Computed values

Crystal & Space group & System & Theory & Remark & Result \\
\hline
monoclinic HfO2 & - & defect pair of C substituting for O and Y substituting for Hf (CO–YHf), charge +2, spin 1/2, on the O site with 3 Hf at a mean 2.08 Å, about C1 symmetry, nucleus: Hf with 6 O at 2.06 to 2.22 Å and 1 C at 2.30 Å, 2.3 Å from the atom with the most spin & DD-PBE0 on HSE06 geometries & - & net spin on the atom (in its Voronoi cell) 0.096 electrons \\
A-type La2O3 & - & defect pair of Hf substituting for La and a La vacancy (HfLa–VLa), charge +1, spin 1/2, about C1 symmetry, nucleus: La with 7 O at 2.27 to 2.82 Å, 2.63 Å from the atom with the most spin & hybrid DFT (HSE06) & a lower, rearranged state exists & net spin on the atom (in its Voronoi cell) -0.004 electrons; net p spin on the atom (in its PAW sphere) -0.001 electrons; net d spin on the atom (in its PAW sphere) -0.002 electrons; net f spin on the atom (in its PAW sphere) -0.001 electrons \\
4H-SiC & P63mc & Mg on Si's site next to vanadium (V, which isn't a vacancy) on Si's site, 4H polytype, charge +1, spin 1, on the hexagonal site of Si and the quasi-cubic site of Si, about Cs symmetry, nucleus: Si with 4 C at 1.85 to 1.88 Å, 1.85 Å from the atom with the most spin, mean of 2 alike & DD-PBE0 on HSE06 geometries & - & net spin on the atom (in its Voronoi cell) 0.005 electrons \\
hafnon (HfSiO4) & - & defect pair of B substituting for Si and P substituting for Si (BSi–PSi), charge -1, spin 1/2, about C1 symmetry, nucleus: P with 4 O at 1.60 to 1.68 Å, part of the defect and with the most spin & r2SCAN on HSE06 geometries & this charge is never the stable one & net spin on the atom (in its Voronoi cell) 0.478 electrons \\
ZrHfO4 & Pc & defect pair of Mg substituting for Hf and Si substituting for Hf (MgHf–SiHf), polar orthorhombic phase, Hf and Zr in alternate (001) planes, charge -1, spin 1/2, about C1 symmetry, nucleus: Zr with 7 O at 2.10 to 2.22 Å, 2.15 Å from the atom with the most spin & r2SCAN on HSE06 geometries & this charge is never the stable one & net spin on the atom (in its Voronoi cell) -0.009 electrons \\
InP & - & defect pair of antisite P on the In sublattice and an In vacancy (PIn–VIn), charge 0, spin 1/2, about Cs symmetry, nucleus: P with 4 In at 2.56 to 2.58 Å, 4.07 Å from the atom with the most spin, mean of 2 alike & hybrid DFT (HSE06) & a lower, rearranged state exists & net spin on the atom (in its Voronoi cell) 0.040 electrons; net s spin on the atom (in its PAW sphere) 0.002 electrons; net p spin on the atom (in its PAW sphere) 0.023 electrons \\
Si & - & defect pair of a substitutional N dopant and a substitutional S dopant (NSi–SSi), charge 0, spin 1/2, about C3v symmetry, nucleus: Si with 4 Si at 2.35 to 2.41 Å, 5.92 Å from the atom with the most spin, mean of 6 alike & PBEsol on HSE06 geometries & the cell is far too small for this state; sensitive to the k-mesh & net spin on the atom (in its Voronoi cell) 0.007 electrons \\
cubic Y2O3 & - & Sb substituting for Y (SbY), charge +1, spin 1/2, on the Y site with 6 O at a mean 2.28 Å, about C3 symmetry, nucleus: Y with 6 O at 2.23 to 2.40 Å, 3.52 Å from the atom with the most spin, mean of 3 alike & hybrid DFT (HSE06) & this charge is never the stable one & net spin on the atom (in its Voronoi cell) 0.006 electrons; net d spin on the atom (in its PAW sphere) 0.004 electrons; net f spin on the atom (in its PAW sphere) 0.001 electrons \\
monoclinic ZrO2 & P2_1/c & defect pair of Cl substituting for O and Y substituting for Zr (ClO–YZr), charge -1, spin 1/2, on the O site with 3 Zr at a mean 2.09 Å, about C1 symmetry, nucleus: Zr with 6 O at 2.09 to 2.29 Å and 1 Cl at 2.46 Å, with the most spin & hybrid DFT (HSE06) & - & net spin on the atom (in its Voronoi cell) 0.398 electrons; net s spin on the atom (in its PAW sphere) 0.031 electrons; net d spin on the atom (in its PAW sphere) 0.293 electrons; net f spin on the atom (in its PAW sphere) 0.001 electrons \\
AlN & - & Cd substituting for Al (CdAl), charge 0, spin 1/2, about C3v symmetry, nucleus: Cd with 4 N at 2.12 to 2.26 Å, part of the defect, 2.26 Å from the atom with the most spin & DD-PBE0 on HSE06 geometries & - & net spin on the atom (in its Voronoi cell) 0.053 electrons \\
GaAs & - & defect pair of S substituting for As and H in an interstitial position (S(As)–H(i)), charge +1, spin 1/2, about C3v symmetry, nucleus: Ga with 4 As at 2.44 to 2.45 Å, 5.86 Å from the atom with the most spin, mean of 3 alike & hybrid DFT (HSE06) & this charge is never the stable one & net spin on the atom (in its Voronoi cell) 0.005 electrons; net s spin on the atom (in its PAW sphere) 0.002 electrons; net p spin on the atom (in its PAW sphere) 0.003 electrons \\